According to r2SCAN+rVV10, the band of the Hf-O stretch of OH bonded to Hf (mixed with the bend of OH bonded to Hf; the 2nd highest in wavenumber of 3 such; one mode per cell) at the reacting site before the step Hf-O-H* + SiCl4 → Hf-O-SiCl3* + HCl (earlier: HfCl4 binds at O-H and loses Cl as HCl, then H2O replaces the grafted group's Cl with OH, releasing HCl (three times)) on α-cristobalite SiO2(101) surface with 4.9 single silanol groups per nm² (simulation cell of 1.6 nm²) has a mean bond length ⟨r⟩ of the stretching bonds of 1.984 Å and an interatomic force constant along the bond axis, from the Cartesian Hessian of 17.5 eV/Å².